Calculated properties

- alpha-diplatinum silicide: r2SCAN meta-GGA (remark: without LO-TO splitting) highest Γ-point phonon frequency 333 cm-1
- MgY3C (space group Pm-3m): HSE06 hybrid DFT (remark: without LO-TO splitting) highest Γ-point phonon frequency 260 cm-1
- GaAlB2N4 (space group R3m), biaxially strained by -0.5% in the (0001) plane: r2SCAN meta-GGA (remark: without LO-TO splitting) highest Γ-point phonon frequency 1165 cm-1
- NiCuSb2 (space group P-3m1), biaxially strained by -2% in the (11-20) plane: r2SCAN meta-GGA (remark: without LO-TO splitting) highest Γ-point phonon frequency 253 cm-1
- InGa5P3Sb3 (space group P3m1): PET-MAD-S 1.6 (machine-learned potential) (remark: without LO-TO splitting) highest Γ-point phonon frequency 362 cm-1
- NaBrF2 (space group P63/mmc), at 16 GPa: r2SCAN meta-GGA (remark: without LO-TO splitting) highest Γ-point phonon frequency 616 cm-1
- Pt2CuGa (space group Pmmm): DFT (PBEsol) (remark: without LO-TO splitting) highest Γ-point phonon frequency 216 cm-1
- Cu2ZrBi2 (space group P-3m1): PET-OMAD-S (machine-learned potential) (remark: without LO-TO splitting) highest Γ-point phonon frequency 203 cm-1
- thallium tungstate (space group I-42m): MACE-MPA-0 (machine-learned potential) (remark: without LO-TO splitting) highest Γ-point phonon frequency 862 cm-1
- Sr2Zn (space group I4/mmm): SevenNet-l3i5 (machine-learned potential) (remark: without LO-TO splitting) highest Γ-point phonon frequency 111 cm-1
- L12 MnPt3, biaxially strained by +2% in the (111) plane: r2SCAN meta-GGA (remark: without LO-TO splitting) highest Γ-point phonon frequency 207 cm-1
- Ga5PAs3Sb (space group Imm2): r2SCAN meta-GGA (remark: without LO-TO splitting) highest Γ-point phonon frequency 347 cm-1